{"formula": "N_O in a stack of (010)-oriented m-HfO2 between (001)-oriented TiN electrodes with an O excess of 3.7 nm⁻²", "case": "3-fold Hf-coordinated site in m-HfO2, 10.0 Å from the electrode's outermost plane at interface 1, 9.4×10¹³ cm⁻²", "xc": "DFT-r2SCAN", "remark": "one site in one model", "charge state at the electrode's Fermi level [e]": -1, "number of Bader electrons that the electrode gains from the defect": -0.43, "Bader charge of the N atom [e]": -1.66, "length of the N atom's shortest bond, to Hf [Å]": 1.98}